DFT results

HSE12s run on PtAgWV in Pmmm, No. 47 finished: lowest optical phonon at the zone centre (negative if imaginary) = 57.96 cm⁻¹
TM run on PtMn₂Cr in P4/mmm, No. 123 (remark: doubtful) finished: density of states within about 0.2 eV of the Fermi level = 0.481 states/eV per atom, mean Fermi velocity = 3.978 10⁵ m/s, spin polarisation near the Fermi level = -60.01 %, largest spin moment on one atom = 3.261 μB
DFT (PBEsol) run on GaNiHf₄ in I422, No. 97 finished: elastic constant C44 = 40.49 GPa, Drude plasma energy (mean over directions) = 2.921 eV, Drude plasma energy (in the basal plane) = 2.356 eV, Drude plasma energy (along c) = 3.809 eV, resistivity times mean free path, ρλ (mean over directions) = 13.87 10⁻¹⁶ Ω m², resistivity times mean free path, ρλ (in the basal plane) = 18.45 10⁻¹⁶ Ω m²
DFT (PBEsol) run on AlGaP₂ in R3m, No. 160 finished: lowest optical phonon at the zone centre (negative if imaginary) = 90.11 cm⁻¹, mean lattice thermal conductivity at 300 K = 47.23 W/(m K), lattice thermal conductivity across the c axis at 300 K = 51.24 W/(m K), lattice thermal conductivity along the c axis at 300 K = 39.20 W/(m K), mean lattice thermal conductivity at 300 K with a single isotope of each element = 48.42 W/(m K)
DFT (PBEsol) run on ZnHgPb₂S₄ in P3m1, No. 156 (remark: doubtful) finished: mean electronic relative permittivity = 8.495, long-wavelength refractive index (mean over directions) = 2.915
DFT (LDA) run on InPdIrHf in F4̄3m, No. 216 finished: density of states within about 0.2 eV of the Fermi level = 0.585 states/eV per atom, mean Fermi velocity = 4.749 10⁵ m/s
MACE-MPA-0 (machine-learned potential) run on RhMoV₂ in P4/mmm, No. 123 finished: shear modulus (Hill average) = 79.27 GPa, Young's modulus (Hill average) = 212.7 GPa, elastic constant C11 = 327.1 GPa, elastic constant C12 = 157.9 GPa, elastic constant C13 = 181.5 GPa, elastic constant C33 = 320.4 GPa
EAM (force field) run on AgAuTi₄ in Cmmm, No. 65 (remark: doubtful: it relaxed to a cell whose proportions differ from the given one's by over 8%) finished: lowest optical phonon at the zone centre (negative if imaginary) = 92.73 cm⁻¹
TPSSh run on GaInNa₂Te₄ in I4̄2m, No. 121 finished: calculated band gap = 1.15 eV
DFT (PBEsol) run on P₄Te₃ in R3̄m, No. 166 (remark: without LO-TO splitting) finished: top optical phonon = 312 cm-1
DFT (LDA) run on InYMgSiO₆ in R3, No. 146 finished: hole mass (harmonic mean over directions) = 2.444 m_e, shear modulus (Hill average) = 97.74 GPa, Young's modulus (Hill average) = 248.3 GPa, highest zone-centre vibration of the computed cell = 764.0 cm⁻¹, energy of mixing from MgY2SiO6 and MgIn2SiO6 in the R-3 structure = 14.36 meV/atom, Poisson's ratio (Hill average) = 0.270
rSCAN run on Mo₂WZr in Fm3̄m, No. 225 finished: density of states within about 0.2 eV of the Fermi level = 0.769 states/eV per atom, mean Fermi velocity = 6.311 10⁵ m/s